Simulation summary

Formula; Space group; Case; Functional; Hole mass (harmonic mean over directions) [m_e]; Energy relative to the unstrained cell [meV/atom]; Mean in-plane stress, positive in tension [GPa]
ordered Ga0.5Al0.5P; P3m1; +2% biaxial strain in the (0001) plane; DFT (PBEsol); 0.286; 9.128; 3.611